r²SCAN predicts that Si: silicon with 4 H added, structure a4dc60 has a relative energy (starting structure = 0) of -3.30 eV.